Calculated properties

## Nb2CuAl (Pmmm), -1% biaxial strain in the (001) plane
DFT (r2SCAN) results
density of states within about 0.2 eV of the Fermi energy: 0.533 states/eV per atom
mean magnitude of the group velocity on the Fermi surface: 4.226 10⁵ m/s
strain energy per atom: 2.720 meV atom⁻¹
avg. in-plane stress (+ = tension): -2.748 GPa

## Pt2NiGe2 (No. 38), at 5 GPa
DFT (PBEsol) results
density of states within about 0.2 eV of the Fermi energy: 0.406 states/eV per atom

## GaGe2SbTe5 (No. 156)
LAK results
density of states within about 0.2 eV of the Fermi energy: 0.271 states/eV per atom

## Pt3N (No. 182), same cell size and shape as Ni3N
DFT (PBEsol) results
density of states within about 0.2 eV of the Fermi energy: 0.300 states/eV per atom

## NbMoSe4, 2D slab, strained +1.6% along both in-plane axes
DFT (PBEsol) results
density of states within about 0.2 eV of the Fermi energy: 0.595 states/eV per atom
strain energy per atom: 5.350 meV atom⁻¹
mean normal membrane stress (tension positive): 1.814 N/m

## WCoIr (No. 74)
AM05 results
density of states within about 0.2 eV of the Fermi energy: 1.280 states/eV per atom
spin polarisation in the vicinity of the Fermi level: -31.91 %
largest local magnetic moment (spin contribution): 0.845 Bohr magnetons

## CdPtInPb (No. 216)
PBE+SOC results
density of states within about 0.2 eV of the Fermi energy: 0.541 states/eV per atom
mean magnitude of the group velocity on the Fermi surface: 8.309 10⁵ m/s

## WTi3Si4 (No. 25)
DFT (PBE) results
density of states within about 0.2 eV of the Fermi energy: 0.508 states/eV per atom